First-principles data

According to DFT (PBE), SrIn<sub>4</sub>As<sub>4</sub> (P-3m1, No. 164) has a crystallographic density D<sub>x</sub> of 5.28 g cm⁻³, an energy relative to competing phases of 25 meV/atom, a cohesive energy of the solid of 2.96 eV/atom and an electronic DOS g(E<sub>F</sub>) of 0.007 per eV per atom.
According to r2SCAN meta-GGA, CaH(NH<sub>2</sub>) (Pmmn, No. 59) has a crystallographic density D<sub>x</sub> of 1.50 g cm⁻³, an energy relative to competing phases of 55 meV/atom and a cohesive energy of the solid of 3.40 eV/atom.
At the r2SCAN+rVV10 level, RbAuSe<sub>2</sub> (Immm, No. 71) shows a crystallographic density D<sub>x</sub> of 6.40 g cm⁻³ and a cohesive energy of the solid of 3.13 eV/atom.
At the r2SCAN meta-GGA level, LiCoGaH<sub>5</sub> (P4/nmm, No. 129) shows a crystallographic density D<sub>x</sub> of 4.12 g cm⁻³ and a cohesive energy of the solid of 2.71 eV/atom.
According to r2SCAN meta-GGA, BaPtP (P-6m2, No. 187) has a crystallographic density D<sub>x</sub> of 8.30 g cm⁻³, an energy relative to competing phases of 69 meV/atom and an electronic DOS g(E<sub>F</sub>) of 0.44 per eV per atom.
At the r2SCAN+U level, Rb<sub>2</sub>HgCrF<sub>4</sub> (I4/mmm, No. 139) shows a crystallographic density D<sub>x</sub> of 5.20 g cm⁻³ and an energy relative to competing phases of 126 meV/atom.
At the DFT (PBEsol) level, LiCaC2N (Cm) shows a crystallographic density D<sub>x</sub> of 2.31 g cm⁻³.
According to r2SCAN meta-GGA, SrPdF<sub>6</sub> (R-3m, No. 166) has a crystallographic density D<sub>x</sub> of 4.89 g cm⁻³ and a cohesive energy of the solid of 3.97 eV/atom.
According to r2SCAN+D3, BaZn<sub>2</sub>Sb<sub>2</sub> (Pnma, No. 62) has a crystallographic density D<sub>x</sub> of 6.22 g cm⁻³ and an energy relative to competing phases of -58 meV/atom.
According to r2SCAN meta-GGA, LaMnSnO (P4/nmm, No. 129) has a crystallographic density D<sub>x</sub> of 6.20 g cm⁻³, a cohesive energy of the solid of 5.04 eV/atom and an electronic DOS g(E<sub>F</sub>) of 0.233 per eV per atom.
At the DFT (PBE) level, Y<sub>3</sub>Ni<sub>13</sub>B<sub>2</sub> (P6/mmm, No. 191) shows a crystallographic density D<sub>x</sub> of 7.53 g cm⁻³, an energy relative to competing phases of 3 meV/atom, a cohesive energy of the solid of 5.26 eV/atom and an electronic DOS g(E<sub>F</sub>) of 0.73 per eV per atom.
At the r2SCAN+rVV10 level, MnNi<sub>2</sub>Be<sub>2</sub> (I4mm, No. 107) shows a crystallographic density D<sub>x</sub> of 6.54 g cm⁻³, an energy relative to competing phases of 54 meV/atom, a cohesive energy of the solid of 4.52 eV/atom and an electronic DOS g(E<sub>F</sub>) of 0.49 per eV per atom.
At the r2SCAN+U level, FeSiO<sub>3</sub> (C2/c, No. 15) shows a crystallographic density D<sub>x</sub> of 3.93 g cm⁻³. As measured, FeSiO3 (ferrosilite, orthorhombic, Pbca) has a density of 3.96 g/cm³.
At the r2SCAN+rVV10 level, Cs<sub>2</sub>SnSiI<sub>6</sub> (I4/m, No. 87) shows a crystallographic density D<sub>x</sub> of 4.59 g cm⁻³, an energy relative to competing phases of 86 meV/atom and a cohesive energy of the solid of 2.75 eV/atom.
At the r2SCAN meta-GGA level, BaNiAs2 (Cmcm) shows a crystallographic density D<sub>x</sub> of 5.36 g cm⁻³, an energy relative to competing phases of 18 meV/atom and a cohesive energy of the solid of 3.93 eV/atom.
According to DFT (PBE), LaPdSn (P-62m, No. 189) has a crystallographic density D<sub>x</sub> of 8.28 g cm⁻³, a cohesive energy of the solid of 4.64 eV/atom and an electronic DOS g(E<sub>F</sub>) of 0.28 per eV per atom.
At the r2SCAN meta-GGA level, NaCu<sub>3</sub>Mn<sub>4</sub>O<sub>12</sub> (Im-3, No. 204) shows a crystallographic density D<sub>x</sub> of 5.71 g cm⁻³, a cohesive energy of the solid of 4.58 eV/atom and an electronic DOS g(E<sub>F</sub>) of 0.29 per eV per atom.
According to r2SCAN+rVV10, RbNaPb<sub>2</sub>Se<sub>3</sub> (P-1, No. 2) has a crystallographic density D<sub>x</sub> of 5.70 g cm⁻³, an energy relative to competing phases of 38 meV/atom and a cohesive energy of the solid of 3.23 eV/atom.
At the r2SCAN+U level, Sr<sub>2</sub>FeRuO<sub>6</sub> (P4/mmm, No. 123) shows a crystallographic density D<sub>x</sub> of 5.85 g cm⁻³ and an electronic DOS g(E<sub>F</sub>) of 0.057 per eV per atom.
At the DFT (PBE) level, Ti<sub>15</sub>Ga<sub>2</sub>Sn<sub>3</sub> (Cm, No. 8) shows a crystallographic density D<sub>x</sub> of 5.79 g cm⁻³, a cohesive energy of the solid of 4.99 eV/atom and an electronic DOS g(E<sub>F</sub>) of 1.02 per eV per atom.
At the r2SCAN meta-GGA level, chalcopyrite BeCN<sub>2</sub> (I-42d, No. 122) shows a crystallographic density D<sub>x</sub> of 3.34 g cm⁻³, an energy relative to competing phases of 130 meV/atom and a cohesive energy of the solid of 5.71 eV/atom.
According to r2SCAN meta-GGA, La<sub>3</sub>Ru<sub>8</sub>B<sub>6</sub> (Fmmm, No. 69) has a crystallographic density D<sub>x</sub> of 8.98 g cm⁻³, an energy relative to competing phases of 42 meV/atom, a cohesive energy of the solid of 6.32 eV/atom and an electronic DOS g(E<sub>F</sub>) of 0.70 per eV per atom.
According to r2SCAN meta-GGA, TlLu<sub>2</sub>AsSe<sub>2</sub> (P-3m1, No. 164) has a crystallographic density D<sub>x</sub> of 8.27 g cm⁻³, an energy relative to competing phases of 4 meV/atom and a cohesive energy of the solid of 4.69 eV/atom.
According to DFT (PBE), EuIr<sub>3</sub>Si<sub>2</sub> (Imma, No. 74) has a crystallographic density D<sub>x</sub> of 13.09 g cm⁻³, an energy relative to competing phases of -33 meV/atom, a cohesive energy of the solid of 6.36 eV/atom and an electronic DOS g(E<sub>F</sub>) of 0.96 per eV per atom.
At the r2SCAN+D4 level, C2S2Cl4 (P21/c) shows a crystallographic density D<sub>x</sub> of 2.16 g cm⁻³ and an energy relative to competing phases of 219 meV/atom.
At the r2SCAN meta-GGA level, Mn<sub>6</sub>Ru<sub>2</sub>Pt (I4/mmm, No. 139) shows a crystallographic density D<sub>x</sub> of 9.51 g cm⁻³, a cohesive energy of the solid of 4.44 eV/atom and an electronic DOS g(E<sub>F</sub>) of 0.65 per eV per atom.
At the DFT (PBE) level, SrZnSi<sub>2</sub>O<sub>6</sub> (I4/m, No. 87) shows a crystallographic density D<sub>x</sub> of 3.83 g cm⁻³, an energy relative to competing phases of 75 meV/atom and a cohesive energy of the solid of 5.62 eV/atom.
According to r2SCAN+D4, AuTe2Br (Cmcm) has a crystallographic density D<sub>x</sub> of 7.57 g cm⁻³ and an energy relative to competing phases of 47 meV/atom.
At the DFT (PBE) level, Co<sub>2</sub>BeB<sub>2</sub> (Immm, No. 71) shows a crystallographic density D<sub>x</sub> of 6.50 g cm⁻³, an energy relative to competing phases of -45 meV/atom, a cohesive energy of the solid of 5.63 eV/atom and an electronic DOS g(E<sub>F</sub>) of 0.35 per eV per atom.
According to DFT (PBE), KBaHgBi (F-43m, No. 216) has a crystallographic density D<sub>x</sub> of 6.39 g cm⁻³ and a cohesive energy of the solid of 2.00 eV/atom.
According to r2SCAN meta-GGA, Ti<sub>2</sub>TaAlC<sub>2</sub> (P6<sub>3</sub>/mmc, No. 194) has a crystallographic density D<sub>x</sub> of 6.98 g cm⁻³, an energy relative to competing phases of -15 meV/atom and an electronic DOS g(E<sub>F</sub>) of 0.38 per eV per atom.
At the r2SCAN+rVV10 level, YFeSi (P4/nmm) (no spin) shows a crystallographic density D<sub>x</sub> of 5.50 g cm⁻³, a cohesive energy of the solid of 5.20 eV/atom and an electronic DOS g(E<sub>F</sub>) of 0.771 per eV per atom.